DFT results

Within PBEsol, Si: silicon with 2 P added and 3 Si removed, structure 256dfe is found to have an energy referenced to the starting point of 0.40 eV.
Within PBEsol, HfO2: monoclinic HfO2 with 3 O added, in charge state −2, structure 6d228e is found to have an energy referenced to the starting point of -0.46 eV.
Within PBEsol, SiO2: α-quartz with 2 F and 2 H added, and 1 O removed, in charge state +2, structure 490cd2 is found to have an energy referenced to the starting point of -1.21 eV.